Simulation summary

formula & system & method & remark & result \\
\hline
bare W(110) & reaction WF6 → WF5* + F* at a full inhibitor layer of acetic acid (bound by AcOH → C2H3O2* + ½ H2; 7.4 per nm²), 1.48 nm² cell, gas at 10 Pa & transition-state theory on rev-vdW-DF2//r2SCAN+rVV10 & not checked against measurements; from a constrained structure, not a true saddle; the adsorbed precursor is ionized, so this holds only at about one per cell; the inhibitors move aside, over an unknown barrier; the product can fall back, so it assumes a further step that takes 1 s; the top may be a constrained point on the way into the layer; with estimated vibrations & log10 of the net rate per site in s⁻¹ at 250 °C, ignoring competing reactions -23.7; log10 of the net rate per site in s⁻¹ at 400 °C, ignoring competing reactions -18.5; log10 of the net rate per site in s⁻¹ at 550 °C, ignoring competing reactions -15.5 \\
clean (100) surface of TiN & reaction [C2F3O2]* + Mo(CO)6 → [C2F3O2]Mo(CO)5* + CO at a full inhibitor layer of CF3COOH (bound by CF3COOH → C2O2F3* + ½ H2; 5.6 per nm²), less one molecule per cell,, 1.78 nm² supercell, gas pressure 10 Pa & transition-state theory on optB88-vdW//r2SCAN+rVV10 & not checked against measurements; from a constrained structure, not a true saddle; the final products' energy is unknown; with estimated vibrations & log10 of the net rate per site in s⁻¹ at 150 °C, ignoring competing reactions -51.8; log10 of the net rate per site in s⁻¹ at 250 °C, ignoring competing reactions -42.3; log10 of the net rate per site in s⁻¹ at 350 °C, ignoring competing reactions -35.8 \\
bare ruthenium(0001) & reaction Hf(NMe2)4 → C8H23HfN4* + H* (by C-H scission; Hf(NMe2)4 = tetrakis(dimethylamido)hafnium) at a full inhibitor layer of butylsilane (bound by SiH3(nBu) → SiC4H10* + H2; 6.3 per nm²), less one molecule per cell,, 1.57 nm² supercell, gas pressure 10 Pa & transition-state theory on r2SCAN+rVV10 & not checked against measurements; a surface atom is drawn up, over an unknown barrier; from a constrained structure, not a true saddle; the final products' energy is unknown; the reference layer relaxed to a lower form; with estimated vibrations & log10 of the net rate per site in s⁻¹ at 150 °C, ignoring competing reactions -64.9; log10 of the net rate per site in s⁻¹ at 250 °C, ignoring competing reactions -53.8; log10 of the net rate per site in s⁻¹ at 350 °C, ignoring competing reactions -46.2 \\
bare copper(111) & reaction HfCp2Me2 → HfC11H13* + CH3* (HfCp2Me2 = bis(cyclopentadienyl)dimethylhafnium) at a full inhibitor layer of 3-hexyne (bound by hexyne → C6H9* + ½ H2; 2.7 per nm²), 1.48 nm² supercell, gas pressure 10 Pa & transition-state theory on rev-vdW-DF2//r2SCAN+rVV10 & not checked against measurements; a higher saddle may lie on the way; a surface atom is drawn up, over an unknown barrier; an unconfirmed saddle; the product can fall back, so it assumes a further step that takes 1 s; with estimated vibrations & log10 of the net rate per site in s⁻¹ at 150 °C, ignoring competing reactions -45.1; log10 of the net rate per site in s⁻¹ at 250 °C, ignoring competing reactions -39.2; log10 of the net rate per site in s⁻¹ at 350 °C, ignoring competing reactions -35.2 \\
chlorinated monoclinic HfO2(-111), with 2.3 terminal Cl and 6.9 bridging Cl per nm² & reaction Ru(dmbd)(CO)3 → Ru(dmbd)(CO)2* + CO (Ru(dmbd)(CO)3 = tricarbonyl(2,3-dimethylbutadiene)ruthenium), 1.31 nm² cell, gas at 10 Pa & transition-state theory on optB88-vdW//r2SCAN+rVV10 & r2SCAN+rVV10 missed its lab check on sticking probabilities; includes the strain of a crowded layer & log10 of the net rate per site in s⁻¹ at 150 °C, ignoring competing reactions -11.3; log10 of the net rate per site in s⁻¹ at 250 °C, ignoring competing reactions -9.2; log10 of the net rate per site in s⁻¹ at 350 °C, ignoring competing reactions -7.7; log10 of the net rate per site in s⁻¹ at 450 °C, ignoring competing reactions -6.6 \\
amorphous Al$_{2}$O$_{3}$ surface of 7.2 OH/nm² carrying the O-MoOF$_{3}$* product of the MoOF$_{4}$ step O-H* + MoOF$_{4}$ → O-MoOF$_{3}$* + HF & reaction MoOF3* + H2 → MoHOF2* + HF, 1.11 nm² supercell, gas pressure 10 Pa & transition-state theory on rev-vdW-DF2//r2SCAN+rVV10 & not checked against measurements; a lower path may exist; one patch of a glass that a learned potential made; the slab has a lower form & log10 of the net rate per site in s⁻¹ at 150 °C, ignoring competing reactions -13.2; log10 of the net rate per site in s⁻¹ at 250 °C, ignoring competing reactions -10.2; log10 of the net rate per site in s⁻¹ at 350 °C, ignoring competing reactions -8.2; log10 of the net rate per site in s⁻¹ at 450 °C, ignoring competing reactions -6.7 \\
amorphous SiO2 with 4.1 OH per nm² & reaction Ru(tmm)(CO)3 → Ru(tmm)(CO)2* + CO (Ru(tmm)(CO)3 = tricarbonyl(trimethylenemethane)ruthenium) at a full inhibitor layer of octylphosphonic acid (bound by OctPO3H2 + OH* → PC8H18O3* + H2O; 4.1 per nm²), less one molecule per cell,, 1.45 nm² cell, gas at 10 Pa & transition-state theory on r2SCAN+rVV10 & not checked against measurements; a higher saddle may lie on the way; from a constrained structure, not a true saddle; one patch of a glass that a learned potential made; the reference layer relaxed to a lower form; the separated products may be too high; the slab has a lower form; with estimated vibrations & log10 of the net rate per site in s⁻¹ at 150 °C, ignoring competing reactions -23.8; log10 of the net rate per site in s⁻¹ at 250 °C, ignoring competing reactions -19.6; log10 of the net rate per site in s⁻¹ at 350 °C, ignoring competing reactions -16.7 \\
OH-terminated wz-CoO(0001), 5.7 bridge-bonded OH per nm², a model for cobalt's native oxide & reaction Ru(tmm)(CO)3 → Ru(tmm)(CO)2* + CO (Ru(tmm)(CO)3 = tricarbonyl(trimethylenemethane)ruthenium) at a full inhibitor layer of aniline (bound by aniline + OH* → C6H6N* + H2O; 3.6 per nm²), 1.40 nm² supercell, gas pressure 10 Pa & transition-state theory on r2SCAN+rVV10 & not checked against measurements; from a constrained structure, not a true saddle; with estimated vibrations & log10 of the net rate per site in s⁻¹ at 150 °C, ignoring competing reactions -22.7; log10 of the net rate per site in s⁻¹ at 250 °C, ignoring competing reactions -18.5; log10 of the net rate per site in s⁻¹ at 350 °C, ignoring competing reactions -15.6 \\
silicon (100) surface, 2×1 dimer reconstruction, with one chlorine atom on each dimer atom & reaction RuCp2 → Ru(C5H5)* + C5H5* (opening one of the surface's Si-Si bonds; RuCp2 = bis(cyclopentadienyl)ruthenium), 1.18 nm² supercell, gas pressure 10 Pa & transition-state theory on optB88-vdW//r2SCAN+rVV10 & r2SCAN+rVV10 missed its lab check on sticking probabilities; the product can fall back, so it assumes a further step that takes 1 s; with estimated vibrations & log10 of the net rate per site in s⁻¹ at 150 °C, ignoring competing reactions -44.8; log10 of the net rate per site in s⁻¹ at 250 °C, ignoring competing reactions -38.8; log10 of the net rate per site in s⁻¹ at 350 °C, ignoring competing reactions -34.7; log10 of the net rate per site in s⁻¹ at 450 °C, ignoring competing reactions -31.7 \\